{"formula": "Ba3SrTe2O9", "sg": "P-3m1", "xc": "r2SCAN", "PDOS(E_F) of barium 5d orbitals per eV per atom of Ba": 0.00, "PDOS(E_F) of strontium 4d orbitals per eV per atom of Sr": 0.003, "PDOS(E_F) of tellurium 5s orbitals per eV per atom of Te": 0.019, "PDOS(E_F) of tellurium 5p orbitals per eV per atom of Te": 0.008, "PDOS(E_F) of oxygen 2p orbitals per eV per atom of O": 0.009}
{"formula": "Ni4Ge3Si", "sg": "Pm", "xc": "r2SCAN", "PDOS(E_F) of nickel 3d orbitals per eV per atom of Ni": 0.28, "PDOS(E_F) of germanium 4s orbitals per eV per atom of Ge": 0.054, "PDOS(E_F) of germanium 4p orbitals per eV per atom of Ge": 0.18, "PDOS(E_F) of silicon 3p orbitals per eV per atom of Si": 0.18}
{"formula": "Y3CaSr3Te8", "sg": "R-3m", "xc": "r2SCAN+rVV10", "PDOS(E_F) of strontium 4d orbitals per eV per atom of Sr": 0.31, "PDOS(E_F) of calcium 3d orbitals per eV per atom of Ca": 0.066, "PDOS(E_F) of yttrium 4d orbitals per eV per atom of Y": 0.70, "PDOS(E_F) of tellurium 5s orbitals per eV per atom of Te": 0.001, "PDOS(E_F) of tellurium 5p orbitals per eV per atom of Te": 0.028}
{"formula": "Bi2HgBa2", "sg": "Cmc21", "xc": "r2SCAN+rVV10", "PDOS(E_F) of barium 5d orbitals per eV per atom of Ba": 0.002, "PDOS(E_F) of mercury 5d orbitals per eV per atom of Hg": 0.00, "PDOS(E_F) of bismuth 6s orbitals per eV per atom of Bi": 0.00, "PDOS(E_F) of bismuth 6p orbitals per eV per atom of Bi": 0.010}
{"formula": "NiPS", "sg": "P21/c", "xc": "r2SCAN", "PDOS(E_F) of nickel 3d orbitals per eV per atom of Ni": 0.67, "PDOS(E_F) of phosphorus 3p orbitals per eV per atom of P": 0.23, "PDOS(E_F) of sulfur 3p orbitals per eV per atom of S": 0.32}
{"formula": "MgHfAs2", "sg": "R-3m", "xc": "r2SCAN", "PDOS(E_F) of hafnium 5d orbitals per eV per atom of Hf": 0.25, "PDOS(E_F) of arsenic 4s orbitals per eV per atom of As": 0.001, "PDOS(E_F) of arsenic 4p orbitals per eV per atom of As": 0.14}
{"formula": "NpUCe2N6", "sg": "P21/c", "xc": "r2SCAN", "PDOS(E_F) of nitrogen 2p orbitals per eV per atom of N": 0.007}
{"formula": "Ga6Pd5", "sg": "Immm", "xc": "r2SCAN", "PDOS(E_F) of palladium 4d orbitals per eV per atom of Pd": 0.25, "PDOS(E_F) of gallium 4s orbitals per eV per atom of Ga": 0.11, "PDOS(E_F) of gallium 4p orbitals per eV per atom of Ga": 0.28}
{"formula": "Sn5AgTe6", "sg": "C2/m", "xc": "r2SCAN+rVV10", "PDOS(E_F) of silver 4d orbitals per eV per atom of Ag": 0.13, "PDOS(E_F) of tin 5s orbitals per eV per atom of Sn": 0.22, "PDOS(E_F) of tin 5p orbitals per eV per atom of Sn": 0.14, "PDOS(E_F) of tellurium 5s orbitals per eV per atom of Te": 0.013, "PDOS(E_F) of tellurium 5p orbitals per eV per atom of Te": 0.47}
{"formula": "Ti5VSe10", "sg": "P-1", "xc": "r2SCAN", "PDOS(E_F) of titanium 3d orbitals per eV per atom of Ti": 0.79, "PDOS(E_F) of vanadium 3d orbitals per eV per atom of V": 0.32, "PDOS(E_F) of selenium 4p orbitals per eV per atom of Se": 0.064}
{"formula": "HfZr5N4", "sg": "C2/m", "xc": "r2SCAN", "PDOS(E_F) of hafnium 5d orbitals per eV per atom of Hf": 0.26, "PDOS(E_F) of zirconium 4d orbitals per eV per atom of Zr": 0.77, "PDOS(E_F) of nitrogen 2p orbitals per eV per atom of N": 0.10}
{"formula": "Mo2W5Ta5", "sg": "C2/m", "xc": "r2SCAN", "PDOS(E_F) of tantalum 5d orbitals per eV per atom of Ta": 0.51, "PDOS(E_F) of tungsten 5d orbitals per eV per atom of W": 0.33, "PDOS(E_F) of molybdenum 4d orbitals per eV per atom of Mo": 0.34}
{"formula": "Rh5MgSc2B2", "sg": "P4/mbm", "xc": "r2SCAN", "PDOS(E_F) of scandium 3d orbitals per eV per atom of Sc": 0.48, "PDOS(E_F) of rhodium 4d orbitals per eV per atom of Rh": 0.35, "PDOS(E_F) of boron 2p orbitals per eV per atom of B": 0.21}
{"formula": "RhZrY", "sg": "Pmmn", "xc": "r2SCAN", "PDOS(E_F) of yttrium 4d orbitals per eV per atom of Y": 0.63, "PDOS(E_F) of zirconium 4d orbitals per eV per atom of Zr": 0.85, "PDOS(E_F) of rhodium 4d orbitals per eV per atom of Rh": 0.32}
{"formula": "Al3Zr5Sc", "sg": "P63/mcm", "xc": "r2SCAN", "PDOS(E_F) of scandium 3d orbitals per eV per atom of Sc": 0.59, "PDOS(E_F) of zirconium 4d orbitals per eV per atom of Zr": 0.97, "PDOS(E_F) of aluminum 3p orbitals per eV per atom of Al": 0.19}
{"formula": "Zn2AgBa", "sg": "Cmcm", "xc": "r2SCAN", "PDOS(E_F) of barium 5d orbitals per eV per atom of Ba": 0.79, "PDOS(E_F) of silver 4d orbitals per eV per atom of Ag": 0.034, "PDOS(E_F) of zinc 3d orbitals per eV per atom of Zn": 0.005}
{"formula": "La3Ag2In4", "sg": "C2/m", "xc": "r2SCAN", "PDOS(E_F) of lanthanum 5d orbitals per eV per atom of La": 0.99, "PDOS(E_F) of lanthanum 4f orbitals per eV per atom of La": 0.063, "PDOS(E_F) of silver 4d orbitals per eV per atom of Ag": 0.054, "PDOS(E_F) of indium 5s orbitals per eV per atom of In": 0.020, "PDOS(E_F) of indium 5p orbitals per eV per atom of In": 0.24}
{"formula": "AlGaCu2La", "sg": "P4/nmm", "xc": "r2SCAN", "PDOS(E_F) of lanthanum 5d orbitals per eV per atom of La": 1.23, "PDOS(E_F) of lanthanum 4f orbitals per eV per atom of La": 0.087, "PDOS(E_F) of copper 3d orbitals per eV per atom of Cu": 0.15, "PDOS(E_F) of gallium 4s orbitals per eV per atom of Ga": 0.040, "PDOS(E_F) of gallium 4p orbitals per eV per atom of Ga": 0.51, "PDOS(E_F) of aluminum 3p orbitals per eV per atom of Al": 0.78}
{"formula": "NiSr3As2", "sg": "Pnma", "xc": "r2SCAN+rVV10", "PDOS(E_F) of strontium 4d orbitals per eV per atom of Sr": 0.059, "PDOS(E_F) of nickel 3d orbitals per eV per atom of Ni": 0.15, "PDOS(E_F) of arsenic 4s orbitals per eV per atom of As": 0.002, "PDOS(E_F) of arsenic 4p orbitals per eV per atom of As": 0.039}
{"formula": "RuV3", "sg": "Cmcm", "xc": "r2SCAN", "PDOS(E_F) of vanadium 3d orbitals per eV per atom of V": 0.45, "PDOS(E_F) of ruthenium 4d orbitals per eV per atom of Ru": 0.21}
{"formula": "Ti3PdZn2", "sg": "P4mm", "xc": "r2SCAN", "PDOS(E_F) of titanium 3d orbitals per eV per atom of Ti": 0.82, "PDOS(E_F) of palladium 4d orbitals per eV per atom of Pd": 0.13, "PDOS(E_F) of zinc 3d orbitals per eV per atom of Zn": 0.011}
{"formula": "Pu2RbF8", "sg": "C2/m", "xc": "r2SCAN+U", "PDOS(E_F) of plutonium 6d orbitals per eV per atom of Pu": 0.020, "PDOS(E_F) of plutonium 5f orbitals per eV per atom of Pu": 3.88, "PDOS(E_F) of fluorine 2p orbitals per eV per atom of F": 0.048}
{"formula": "RhLa", "sg": "P63/mmc", "xc": "r2SCAN", "PDOS(E_F) of lanthanum 5d orbitals per eV per atom of La": 0.37, "PDOS(E_F) of lanthanum 4f orbitals per eV per atom of La": 0.031, "PDOS(E_F) of rhodium 4d orbitals per eV per atom of Rh": 0.073}
{"formula": "Fe2CrV3", "sg": "P4/mmm", "xc": "r2SCAN", "PDOS(E_F) of vanadium 3d orbitals per eV per atom of V": 0.77, "PDOS(E_F) of chromium 3d orbitals per eV per atom of Cr": 0.23, "PDOS(E_F) of iron 3d orbitals per eV per atom of Fe": 0.28}
{"formula": "Sc6BiAs2S3", "sg": "C2/m", "xc": "r2SCAN", "PDOS(E_F) of scandium 3d orbitals per eV per atom of Sc": 0.66, "PDOS(E_F) of bismuth 6s orbitals per eV per atom of Bi": 0.004, "PDOS(E_F) of bismuth 6p orbitals per eV per atom of Bi": 0.16, "PDOS(E_F) of arsenic 4s orbitals per eV per atom of As": 0.003, "PDOS(E_F) of arsenic 4p orbitals per eV per atom of As": 0.063, "PDOS(E_F) of sulfur 3p orbitals per eV per atom of S": 0.050}
{"formula": "PtNi2Co", "sg": "I-4m2", "xc": "r2SCAN", "PDOS(E_F) of cobalt 3d orbitals per eV per atom of Co": 1.10, "PDOS(E_F) of nickel 3d orbitals per eV per atom of Ni": 1.09, "PDOS(E_F) of platinum 5d orbitals per eV per atom of Pt": 0.37}
{"formula": "La2CoRhN", "sg": "P4/mmm", "xc": "r2SCAN", "PDOS(E_F) of lanthanum 5d orbitals per eV per atom of La": 0.18, "PDOS(E_F) of lanthanum 4f orbitals per eV per atom of La": 0.030, "PDOS(E_F) of cobalt 3d orbitals per eV per atom of Co": 0.72, "PDOS(E_F) of rhodium 4d orbitals per eV per atom of Rh": 0.34, "PDOS(E_F) of nitrogen 2p orbitals per eV per atom of N": 0.084}
{"formula": "Zn3Cu4", "sg": "I4/mmm", "xc": "r2SCAN", "PDOS(E_F) of copper 3d orbitals per eV per atom of Cu": 0.081, "PDOS(E_F) of zinc 3d orbitals per eV per atom of Zn": 0.007}
{"formula": "MoCu3S4", "sg": "P-43m", "xc": "r2SCAN", "PDOS(E_F) of copper 3d orbitals per eV per atom of Cu": 0.28, "PDOS(E_F) of molybdenum 4d orbitals per eV per atom of Mo": 2.53, "PDOS(E_F) of sulfur 3p orbitals per eV per atom of S": 0.44}
{"formula": "IrPtMg2O8", "sg": "Cmmm", "xc": "r2SCAN", "PDOS(E_F) of platinum 5d orbitals per eV per atom of Pt": 0.84, "PDOS(E_F) of iridium 5d orbitals per eV per atom of Ir": 0.68, "PDOS(E_F) of oxygen 2p orbitals per eV per atom of O": 0.33}
{"formula": "La16Co5Ir3", "sg": "Cm", "xc": "r2SCAN", "PDOS(E_F) of lanthanum 5d orbitals per eV per atom of La": 0.91, "PDOS(E_F) of lanthanum 4f orbitals per eV per atom of La": 0.086, "PDOS(E_F) of cobalt 3d orbitals per eV per atom of Co": 0.28, "PDOS(E_F) of iridium 5d orbitals per eV per atom of Ir": 0.11}
{"formula": "RhCu2Se4", "sg": "P2/m", "xc": "r2SCAN", "PDOS(E_F) of copper 3d orbitals per eV per atom of Cu": 0.41, "PDOS(E_F) of rhodium 4d orbitals per eV per atom of Rh": 0.37, "PDOS(E_F) of selenium 4p orbitals per eV per atom of Se": 0.50}